Calculated properties

At the PBEsol+DMFT level, the (100) surface of CaCo2As2 (P4/nmm) (4.0 Å film) shows a largest lasting moment of a d shell in the paramagnet of 0.766 μB, a largest instantaneous moment of a d shell of 1.537 μB and a mass enhancement of the quasiparticles of 2.014.
At the PBEsol+DMFT level, MoPt2 (C2/m) shows a largest lasting moment of a d shell in the paramagnet of 0.126 μB, a largest instantaneous moment of a d shell of 1.788 μB and a mass enhancement of the quasiparticles of 1.080.
According to PBEsol+DMFT, K2NiF4-type Sr2RuO4 has a largest lasting moment of a d shell in the paramagnet of 0.836 μB and a largest instantaneous moment of a d shell of 1.729 μB.
According to PBEsol+DMFT, a neutral Na-site vacancy (VNa) in NaTi2O4 (Fd-3m) (28-site supercell) has a largest lasting moment of a d shell in the paramagnet of 0.332 μB and a largest instantaneous moment of a d shell of 1.321 μB.
At the PBEsol+DMFT level, a (010) film of CrPt5 (about 12 Å thick, with Ni for the outermost Pt) shows a largest lasting moment of a d shell in the paramagnet of 3.423 μB and a largest instantaneous moment of a d shell of 3.692 μB.
According to PBEsol+DMFT, Ti2Mo2Se7Te (Pm) has a largest lasting moment of a d shell in the paramagnet of 0.478 μB, a largest instantaneous moment of a d shell of 1.879 μB and a mass enhancement of the quasiparticles of 1.287.
At the PBEsol+DMFT level, Ga-site Ni (NiGa) (4-fold site) in monoclinic Ga2O3 (1/12 substitution) shows a largest lasting moment of a d shell in the paramagnet of 2.687 μB and a largest instantaneous moment of a d shell of 2.735 μB.
At the PBEsol+DMFT level, Cd-site Ru (RuCd) in CdAs2 (I4_122) (1/8 substitution) shows a largest lasting moment of a d shell in the paramagnet of 1.452 μB and a largest instantaneous moment of a d shell of 1.898 μB.
At the PBEsol+DMFT level, CaMnSb2 (P4/nmm) (remark: not the ground state) shows a largest lasting moment of a d shell in the paramagnet of 3.340 μB and a largest instantaneous moment of a d shell of 3.514 μB.
At the PBEsol+DMFT level, V2OF4 (P-1) shows a largest lasting moment of a d shell in the paramagnet of 1.960 μB and a largest instantaneous moment of a d shell of 2.129 μB.
At the PBEsol+DMFT level, Co3PdNi2 (P4/mmm) shows a largest lasting moment of a d shell in the paramagnet of 1.484 μB, a largest instantaneous moment of a d shell of 1.827 μB and a mass enhancement of the quasiparticles of 3.764.
According to PBEsol+DMFT, Fe-site Pt (PtFe) in rhombohedral BiFeO3 (R3c) (1/8 substitution) has a largest lasting moment of a d shell in the paramagnet of 4.695 μB and a largest instantaneous moment of a d shell of 4.723 μB.
At the PBEsol+DMFT level, Mn-site Re (ReMn) in orthorhombic MnAl6 (1/4 substitution) shows a largest lasting moment of a d shell in the paramagnet of 0.241 μB and a largest instantaneous moment of a d shell of 1.892 μB.
According to PBEsol+DMFT, the neutral Te self-interstitial (Te_i) in MnTe2S6 (C2/m) (27-site supercell) has a largest lasting moment of a d shell in the paramagnet of 4.068 μB and a largest instantaneous moment of a d shell of 4.173 μB.
According to PBEsol+DMFT, NbPt3Ni8 (P3m1) has a largest lasting moment of a d shell in the paramagnet of 0.400 μB and a largest instantaneous moment of a d shell of 1.743 μB.
According to PBEsol+DMFT, MnFe3B4 (Pc) has a largest lasting moment of a d shell in the paramagnet of 1.409 μB and a largest instantaneous moment of a d shell of 2.265 μB.
According to PBEsol+DMFT, Cu-site Mn (MnCu) (next to 4 Ag and 8 Al) in AgCu3Al12 (Fmmm) (1/6 substitution) has a largest lasting moment of a d shell in the paramagnet of 2.826 μB and a largest instantaneous moment of a d shell of 3.122 μB.
At the PBEsol+DMFT level, CrIr3 (Pm-3m) shows a largest lasting moment of a d shell in the paramagnet of 1.112 μB and a largest instantaneous moment of a d shell of 2.312 μB.
According to PBEsol+DMFT, Ga substituting for Zn in La2FeZnC (P4/mmm) (25% Ga) has a largest lasting moment of a d shell in the paramagnet of 0.803 μB and a largest instantaneous moment of a d shell of 1.980 μB.
At the PBEsol+DMFT level, MgTi2Pt2 (P4/mbm) shows a largest lasting moment of a d shell in the paramagnet of 0.128 μB, a largest instantaneous moment of a d shell of 1.623 μB and a mass enhancement of the quasiparticles of 1.144.
At the PBEsol+DMFT level, the (101) Ir4CoAl5 surface (P4/mmm) (11.6 Å thick layer) shows a largest lasting moment of a d shell in the paramagnet of 0.203 μB, a largest instantaneous moment of a d shell of 1.347 μB and a mass enhancement of the quasiparticles of 1.134.
At the PBEsol+DMFT level, CrRh2Se4 (P-1) shows a largest lasting moment of a d shell in the paramagnet of 3.717 μB and a largest instantaneous moment of a d shell of 3.890 μB.
At the PBEsol+DMFT level, Si-site In (InSi) in alpha-FeSi2 (1/16 substitution) shows a largest lasting moment of a d shell in the paramagnet of 0.179 μB and a largest instantaneous moment of a d shell of 1.594 μB.
According to PBEsol+DMFT, BaMnP (P4/nmm) has a largest lasting moment of a d shell in the paramagnet of 1.653 μB, a largest instantaneous moment of a d shell of 2.450 μB and a mass enhancement of the quasiparticles of 3.327.